SevenNet-0 (machine-learned potential) predicts that Se_Pb⁰ (site 2 of 2) in Pb₃SSe₂ (#15) (relative to the pure elements, supercell of 36 atoms) has a formation energy of 1.72 eV.
HSE06 hybrid DFT predicts that a neutral In-on-Ru antisite (next to 4 In, 6 Ru and 4 Zr) in Zr2Ru3In (P4/mmm) (24-atom cell, from the pure elements) (remark: doubtful: it includes the strain energy of another functional's geometry) has a formation energy of 1.70 eV.
WC predicts that Cu_W⁰ (12-fold site) in W₂RuCuAl₄ intermetallic (#25) (relative to the pure elements, supercell of 32 atoms) (remark: doubtful: it includes the strain energy of another functional's geometry) has a formation energy of -0.25 eV.
HSE06 hybrid DFT predicts that a neutral B-on-S antisite (site 2 of 4) in CaB2S4 (Cc) (42-atom cell, from the pure elements) has a formation energy of 3.30 eV.
HSE06 hybrid DFT gives a neutral B vacancy in YFeB (P4/nmm) (24-atom cell, from the pure elements) (remark: doubtful: it includes the strain energy of another functional's geometry) a formation energy of 1.26 eV.
DFT (PBEsol) gives W_Si⁰ (site 1 of 2) in C₅Si₂TiW₂ (#160) (relative to the pure elements, supercell of 40 atoms) a formation energy of 1.58 eV.
DFT (PBEsol) gives Luᵢ⁰ in calcium lutetium oxide (Ca₃Lu₄O₉) (#146) (relative to the pure elements, supercell of 32 atoms) (remark: doubtful) a formation energy of 1.78 eV.
DFT (PBEsol) predicts that Zn_Sc⁰ in Sc₂RhZn intermetallic (#225) (relative to the pure elements, supercell of 32 atoms) has a formation energy of 0.97 eV.
HSE06 hybrid DFT predicts that V_Rh⁰ in lanthanum rhodium germanide (La₂RhGe) (#38) (relative to the pure elements, supercell of 24 atoms) (remark: doubtful: it includes the strain energy of another functional's geometry) has a formation energy of 1.57 eV.
SevenNet-0 (machine-learned potential) predicts that V_Zn⁰ in TiAuZn₂ intermetallic (#225) (relative to the pure elements, supercell of 32 atoms) has a formation energy of -0.68 eV.
DFT (PBEsol) predicts that V_Fe⁰ (site 3 of 5) in iron cobalt boride (Fe₅Co₃B₈) (#6) (relative to the pure elements, supercell of 32 atoms) has a formation energy of 1.84 eV.
HSE06 hybrid DFT gives Ir_Rh⁰ in barium iridium rhodium phosphide (BaIrRhP₂) (#119) (relative to the pure elements, supercell of 25 atoms) (remark: doubtful: it includes the strain energy of another functional's geometry) a formation energy of 0.39 eV.
SOGGA11 predicts that a neutral Te vacancy (site 1 of 4) in SnGe5Te6 (Pm) (24-atom cell, from the pure elements) (remark: doubtful: it includes the strain energy of another functional's geometry) has a formation energy of 2.13 eV.
r2SCAN meta-GGA predicts that Se_Pt⁰ (site 2 of 2) in zirconium platinum selenide (Zr₂Pt₃Se₁₀) (#164) (relative to the pure elements, supercell of 45 atoms) (remark: doubtful: it includes the strain energy of another functional's geometry) has a formation energy of 2.20 eV.
DFT (PBEsol) predicts that V_Hf⁰ in Hf₃Zr₃In intermetallic (#176) (relative to the pure elements, supercell of 28 atoms) has a formation energy of 2.15 eV.
rVV10 predicts that V_Ga⁰ (site 2 of 4) in Ga₄In₄Se₇Te (#1) (relative to the pure elements, supercell of 32 atoms) has a formation energy of 2.05 eV.
HSE06 hybrid DFT predicts that V_Zr⁰ (site 1 of 4) in CGa₄N₃Zr₈ (#164) (relative to the pure elements, supercell of 48 atoms) (remark: doubtful: it includes the strain energy of another functional's geometry) has a formation energy of 5.72 eV.
PET-MAD-S 1.6 (machine-learned potential) predicts that V_Sn⁰ in Zr₂Sn intermetallic (#140) (24-atom supercell, Zr-rich conditions) has a formation energy of 1.24 eV.
HSE06+D3(BJ) predicts that W_Mo⁰ in tungsten titanium molybdenum sulfide (WTiMo₂S₈) (#44) (relative to the pure elements, supercell of 24 atoms) (remark: doubtful: it includes the strain energy of another functional's geometry) has a formation energy of 0.13 eV.
PET-OMat-S (machine-learned potential) gives As_In⁰ (next to 4 P) in AsGaIn₄P₄ (#119) (relative to the pure elements, supercell of 30 atoms) a formation energy of 1.71 eV.
HSE06 hybrid DFT predicts that V_Ir⁰ (next to 8 Hf, 4 Ir and 2 Rh) in Hf₆Ir₅Rh intermetallic (#2) (relative to the pure elements, supercell of 24 atoms) (remark: doubtful: it includes the strain energy of another functional's geometry) has a formation energy of 2.80 eV.
DFT-LDA predicts that V_Cu⁰ in potassium copper hydride (KCuH₂) (#12) (relative to the pure elements, supercell of 32 atoms) (remark: doubtful: it includes the strain energy of another functional's geometry) has a formation energy of 1.66 eV.
SevenNet-l3i5 (machine-learned potential) gives V_Bi⁰ (8-fold site) in barium bismuth oxide (Ba₅Bi₂O₂) (#123) (relative to the pure elements, supercell of 36 atoms) a formation energy of 1.41 eV.
r2SCAN+D3(BJ) predicts that v_Pd⁰ (site 3 of 3) in V₃Pd₅ intermetallic (#65) (32-atom supercell, V-rich conditions) (remark: doubtful: it includes the strain energy of another functional's geometry) has a formation energy of 1.37 eV.
HSE06 hybrid DFT gives V_Ni⁰ in NiCu₇ intermetallic (#10) (32-atom supercell, Ni-rich conditions) (remark: doubtful: it includes the strain energy of another functional's geometry) a formation energy of 0.99 eV.
r2SCAN meta-GGA predicts that Te_Se⁰ (site 3 of 4) in MgSe₂TeZn₂ (#156) (relative to the pure elements, supercell of 48 atoms) has a formation energy of 1.02 eV.
r2SCAN+rVV10 predicts that a neutral Ta vacancy in Ta2NbMoSe8 (Imm2) (24-atom cell, from the pure elements) has a formation energy of 4.19 eV.
DFT (PBEsol) gives v_V⁰ in vanadium molybdenum germanide (VMo₅Ge₂) (#115) (relative to the pure elements, supercell of 32 atoms) (remark: doubtful) a formation energy of 2.74 eV.
r2SCAN+rVV10 gives a neutral Mg vacancy (site 2 of 3) in Mg3CdZn2Se6 (Cm) (36-atom cell, from the pure elements) a formation energy of 5.37 eV.
AM05 gives V_Se⁰ (next to 3 In and 1 Sn) in GeIn₄Se₈Sn (#160) (relative to the pure elements, supercell of 28 atoms) (remark: doubtful: it includes the strain energy of another functional's geometry) a formation energy of 0.72 eV.
SevenNet-0 (machine-learned potential) gives Pt_Ga⁰ (5-fold site) in lanthanum platinum gallium silicide (La₂Pt₄Ga₃Si) (#115) (relative to the pure elements, supercell of 30 atoms) a formation energy of 0.69 eV.
r2SCAN+D3(BJ)+SOC gives V_Cu⁰ (next to 12 Cu) in AgCu₉ intermetallic (#83) (30-atom supercell, Cu-rich conditions) (remark: doubtful: it includes the strain energy of another functional's geometry) a formation energy of 1.51 eV.